4-atom antimony cluster supported on monolayer PtSe2 in the 1T phase, putative global minimum, unreacted with the surface
functional: r²SCAN+rVV10
remark: this method missed its lab check
per-atom atomization energy of the supported cluster, to free atoms and the bare surface: 2.42 eV
fragmentation energy, N → 2 + 2 atoms, both fragments adsorbed: 2.96 eV